r²SCAN+rVV10 predicts that silicon dangling bond with two Si neighbors and one O neighbor, near the interface between Si(001) and HfO<sub>2</sub> (0.6 Å into the Si from interface 2, the lower (001) face of Si against HfO2, total charge 0, reaction: among the atoms of Si-F + H2O, a step that breaks Si-F, Hf-O, O-Hf, Hf-O and O-H and forms Si-O, O-Hf, O-H, Hf-F and Hf-O) (remark: one path at one site in one model; a more direct path may be much lower; an end point may not be fully relaxed; not checked against measurements) has a transition-state energy relative to the isolated neutral passivated site and gas-phase H<sub>2</sub>O of 0.53 eV.

r²SCAN+rVV10 gives a Ga DB backed by three N atoms near the interface of SiO<sub>2</sub> with the polar faces of GaN (0.7 Å into the GaN from interface 1, the Ga face, (0001), of GaN against SiO2, total charge 0, reaction: among the atoms of Ga-H + H2O, a step that breaks Ga-H and O-H and forms Ga-O, Ga-H and H-H) (remark: one path at one site in one model; a more direct path may be much lower; not checked against measurements) a transition-state energy relative to the isolated neutral passivated site and gas-phase H<sub>2</sub>O of -0.73 eV.